{"compound": "ScZrPSe", "space_group": "R3m", "system": "neutral P-on-Se antisite defect (P_Se), 52-atom cell, μ_i = μ_i(pure element)", "method": "r2SCAN meta-GGA", "formation energy [eV]": 0.52}
{"compound": "Ca2Cu4ZnGa3", "space_group": "P-4m2", "system": "neutral Cu-on-Ga antisite defect (Cu_Ga) (5-fold site), 30-atom cell, μ_i = μ_i(pure element)", "method": "DFT (PBEsol)", "formation energy [eV]": 1.02}
{"compound": "B2 RbH", "system": "neutral H vacancy (V_H), supercell size: 32 atoms, chemical potential limit: Rb-rich", "method": "r2SCAN meta-GGA", "formation energy [eV]": 0.68}
{"compound": "Ir3PtAl4", "space_group": "P4/mmm", "system": "neutral Ir vacancy (V_Ir) (next to 8 Al, 5 Ir and 1 Pt), 32-atom cell, μ_i = μ_i(pure element)", "method": "DFT (PBEsol)", "formation energy [eV]": 1.94}
{"compound": "In4GaAlAs6", "space_group": "Pm", "system": "neutral Al self-interstitial (Al_i), 24-atom cell, μ_i = μ_i(pure element)", "method": "DFT (PBEsol)", "remark": "doubtful", "formation energy [eV]": 1.69}
{"compound": "Hf4ZrSe8Te2", "space_group": "P3m1", "system": "neutral Se vacancy (V_Se) (site 5 of 8), 45-atom cell, μ_i = μ_i(pure element)", "method": "rev-vdW-DF2", "remark": "doubtful: it includes the strain energy of another functional's geometry", "formation energy [eV]": 3.30}
{"compound": "In7AlAs3Sb5", "space_group": "P3m1", "system": "neutral Al self-interstitial (Al_i), 48-atom cell, μ_i = μ_i(pure element)", "method": "r2SCAN+D4", "remark": "doubtful", "formation energy [eV]": 2.00}
{"compound": "YScRhPt", "space_group": "P4mm", "system": "neutral Y-on-Sc antisite defect (Y_Sc), 32-atom cell, μ_i = μ_i(pure element)", "method": "BEEF-vdW", "remark": "doubtful: it includes the strain energy of another functional's geometry", "formation energy [eV]": 0.33}